Computed values

## amorphous SiO2 with 4.1 OH/nm², reaction O-[C3H9Si]* + AlHMe2 → O-AlHMe* + [C3H9Si]Me (AlHMe2 = hydridodimethylaluminium) at a full inhibitor layer of (dimethylamino)trimethylsilane (bound by SiMe3(NMe2) + H* → SiC3H9* + C2H7N; 2.8 per nm²), less one molecule per cell,, at a gas pressure of 10 Pa, in a 1.45 nm² simulation cell
transition-state theory on HSE06-D3(BJ)//r2SCAN+rVV10 results
remark: not checked against measurements; one patch of a glass that a learned potential made; the slab has a lower form; with estimated vibrations
log10 of the rate constant from the adsorbed state in s⁻¹ at 250 °C: -3.6

## amorphous HfO2 with 6.7 OH per nm², carrying the product of O-H* + Ru(cymene)(chd) → O-Ru(cymene)(chd·H)*, reaction Ru(cymene)(chd·H)* + H2 → Ru(chd·H)(H2)* + cymene (with the co-reactant's H-H bond parted), 1.19 nm² cell, gas at 10 Pa
transition-state theory on ωB97M-V//r2SCAN+rVV10 results
remark: not checked against measurements; a lower path may exist; a structure isn't fully relaxed; crowded by its periodic images; one patch of a glass that a learned potential made; the saddle may be that of another motion; with estimated vibrations
log10 of the rate constant from the adsorbed state in s⁻¹ at 250 °C: -0.7